{"compound": "Li2Si2O5", "space_group": "Pbcn", "system": "neutral O vacancy", "method": "DFT-r2SCAN", "change in total supercell magnetisation on introducing a vacancy [Bohr magnetons]": 0.00}
{"compound": "tetragonal Si39C41", "space_group": "P-42m", "system": "neutral Si-site vacancy (VSi)", "method": "DFT-r2SCAN", "change in total supercell magnetisation on introducing a vacancy [Bohr magnetons]": 0.00}
{"compound": "triclinic V4Ag11O16", "space_group": "P-1", "system": "neutral O-site vacancy (v_O)", "method": "DFT-r2SCAN", "change in total supercell magnetisation on introducing a vacancy [Bohr magnetons]": 0.00}
{"compound": "monoclinic Sn3PbCs8Te12", "space_group": "C2", "system": "neutral Te-site vacancy (VTe)", "method": "HSE06+D3", "change in total supercell magnetisation on introducing a vacancy [Bohr magnetons]": 0.00}
{"compound": "rhombohedral Hf2ZnN3", "space_group": "R3m", "system": "neutral Zn-site vacancy (VZn)", "method": "DFT-r2SCAN", "change in total supercell magnetisation on introducing a vacancy [Bohr magnetons]": 0.00}
{"compound": "orthorhombic GaRhTi6", "space_group": "Pmna", "system": "neutral Ga-site vacancy (VGa)", "method": "DFT-r2SCAN", "change in total supercell magnetisation on introducing a vacancy [Bohr magnetons]": 2.79}
{"compound": "orthorhombic Ru8Ag8O27", "space_group": "C222", "system": "neutral O-site vacancy (VO)", "method": "DFT-r2SCAN", "change in total supercell magnetisation on introducing a vacancy [Bohr magnetons]": 0.01}
{"compound": "LiTlAgInSe4", "space_group": "I-4", "system": "neutral Ag vacancy", "method": "r²SCAN+rVV10", "change in total supercell magnetisation on introducing a vacancy [Bohr magnetons]": 0.00}
{"compound": "tetragonal BiNaS2", "space_group": "I41/amd", "system": "neutral Bi-site vacancy (VBi)", "method": "DFT-r2SCAN", "change in total supercell magnetisation on introducing a vacancy [Bohr magnetons]": 0.74}
{"compound": "hexagonal CuSr3SbTe2", "space_group": "P63/mmc", "system": "neutral Te-site vacancy (VTe)", "method": "r²SCAN+rVV10", "change in total supercell magnetisation on introducing a vacancy [Bohr magnetons]": 0.00}
{"compound": "trigonal In3Pt2", "space_group": "P-3m1", "system": "neutral Pt-site vacancy (VPt)", "method": "DFT-r2SCAN", "change in total supercell magnetisation on introducing a vacancy [Bohr magnetons]": 0.00}
{"compound": "tetragonal PbSrTe2", "space_group": "I41/amd", "system": "neutral Te-site vacancy (VTe)", "method": "r²SCAN+rVV10", "change in total supercell magnetisation on introducing a vacancy [Bohr magnetons]": 0.00}
{"compound": "monoclinic CdMgAgTlSe4", "space_group": "Pc", "system": "neutral Tl-site vacancy (VTl)", "method": "DFT-r2SCAN", "change in total supercell magnetisation on introducing a vacancy [Bohr magnetons]": 1}
{"compound": "RbTl3Cr2V2Cl12", "space_group": "Pm", "system": "neutral V vacancy", "method": "DFT-r2SCAN", "change in total supercell magnetisation on introducing a vacancy [Bohr magnetons]": 1}
{"compound": "tetragonal IrNiBa2O6", "space_group": "I4/mmm", "system": "neutral O-site vacancy (VO)", "method": "r²SCAN+U", "change in total supercell magnetisation on introducing a vacancy [Bohr magnetons]": 0.00}
{"compound": "Bi2In4S9", "space_group": "P21/m", "system": "neutral S vacancy", "method": "HSE06+D3", "change in total supercell magnetisation on introducing a vacancy [Bohr magnetons]": 0.00}
{"compound": "monoclinic CoCa3As4O14", "space_group": "C2", "system": "neutral O-site vacancy (VO)", "method": "r²SCAN+U", "change in total supercell magnetisation on introducing a vacancy [Bohr magnetons]": 0.00}
{"compound": "Si12C11", "space_group": "C222", "system": "neutral Si vacancy", "method": "DFT-r2SCAN", "change in total supercell magnetisation on introducing a vacancy [Bohr magnetons]": 2}
{"compound": "rhombohedral OsAgO3", "space_group": "R-3c", "system": "neutral O-site vacancy (VO)", "method": "DFT-r2SCAN", "change in total supercell magnetisation on introducing a vacancy [Bohr magnetons]": 0.00}
{"compound": "cubic Al2Ta3C", "space_group": "P4132", "system": "neutral Al-site vacancy (VAl)", "method": "DFT-r2SCAN", "change in total supercell magnetisation on introducing a vacancy [Bohr magnetons]": 0.00}
{"compound": "rhombohedral ordered Sc0.2Al0.8N", "space_group": "R3m", "system": "neutral N-site vacancy (VN)", "method": "DFT-r2SCAN", "change in total supercell magnetisation on introducing a vacancy [Bohr magnetons]": 1}
{"compound": "monoclinic Au2TbLa2As4", "space_group": "Cm", "system": "neutral Tb-site vacancy (VTb)", "method": "DFT-r2SCAN", "remark": "4f moments left out", "change in total supercell magnetisation on introducing a vacancy [Bohr magnetons]": 0.00}
{"compound": "trigonal Al3Ni5Mn4", "space_group": "P3m1", "system": "neutral Mn-site vacancy (VMn)", "method": "DFT-r2SCAN", "change in total supercell magnetisation on introducing a vacancy [Bohr magnetons]": 3.59}
{"compound": "hexagonal Bi2PtRh2Sb", "space_group": "P63/mmc", "system": "neutral Pt-site vacancy (VPt)", "method": "r²SCAN+rVV10", "change in total supercell magnetisation on introducing a vacancy [Bohr magnetons]": 0.00}
{"compound": "rhombohedral Ru4Pb3CaO14", "space_group": "R-3m", "system": "neutral O-site vacancy (VO)", "method": "DFT-r2SCAN", "change in total supercell magnetisation on introducing a vacancy [Bohr magnetons]": 0.24}
{"compound": "KLiBa2Ge4Te", "space_group": "P-42m", "system": "neutral Te vacancy", "method": "r²SCAN+rVV10", "change in total supercell magnetisation on introducing a vacancy [Bohr magnetons]": 0.97}
{"compound": "tetragonal FeZn3La8Ba4O20", "space_group": "P-42m", "system": "neutral Zn-site vacancy (VZn)", "method": "r²SCAN+U", "change in total supercell magnetisation on introducing a vacancy [Bohr magnetons]": 2}
{"compound": "Ba3SrZr2Nb2O12", "space_group": "R-3", "system": "neutral Zr vacancy", "method": "DFT-r2SCAN", "change in total supercell magnetisation on introducing a vacancy [Bohr magnetons]": 0.00}
{"compound": "rhombohedral HfTmN2", "space_group": "R-3m", "system": "neutral N-site vacancy (VN)", "method": "DFT-r2SCAN", "remark": "4f moments left out", "change in total supercell magnetisation on introducing a vacancy [Bohr magnetons]": 0.00}
{"compound": "triclinic NbLi8O6", "space_group": "P-1", "system": "neutral O-site vacancy (VO)", "method": "DFT-r2SCAN", "change in total supercell magnetisation on introducing a vacancy [Bohr magnetons]": 0.00}
{"compound": "CeZnZr3N6", "space_group": "Cmc21", "system": "neutral N vacancy", "method": "DFT-r2SCAN", "remark": "unsure", "change in total supercell magnetisation on introducing a vacancy [Bohr magnetons]": 0.00}
{"compound": "orthorhombic Sc2MnMgLi2O6", "space_group": "Fddd", "system": "neutral O-site vacancy (VO)", "method": "r²SCAN+U", "change in total supercell magnetisation on introducing a vacancy [Bohr magnetons]": 0.00}